crystal	symmetry	theory	result
D022 NbPd$_3$	-	r²SCAN	imaginary part of the interband dielectric function at 0.5 eV 12; imaginary part of the interband dielectric function at 0.75 eV 12; imaginary part of the interband dielectric function at 1 eV 16; imaginary part of the interband dielectric function at 1.25 eV 23; imaginary part of the interband dielectric function at 1.5 eV 29; imaginary part of the interband dielectric function at 2 eV 28
CaTa$_6$Sn$_6$	#191	r²SCAN	imaginary part of the interband dielectric function at 0.5 eV 47; imaginary part of the interband dielectric function at 0.75 eV 50; imaginary part of the interband dielectric function at 1 eV 44; imaginary part of the interband dielectric function at 1.25 eV 29; imaginary part of the interband dielectric function at 1.5 eV 23; imaginary part of the interband dielectric function at 2 eV 18
MoFe2GaN	P4/mmm	r²SCAN	imaginary part of the interband dielectric function at 3 eV 17; imaginary part of the interband dielectric function at 5 eV 9.8
Ba$_3$Au$_2$In$_4$	#12	r²SCAN	imaginary part of the interband dielectric function at 0.5 eV 42; imaginary part of the interband dielectric function at 0.75 eV 24; imaginary part of the interband dielectric function at 1 eV 24; imaginary part of the interband dielectric function at 1.25 eV 26; imaginary part of the interband dielectric function at 1.5 eV 24; imaginary part of the interband dielectric function at 2 eV 21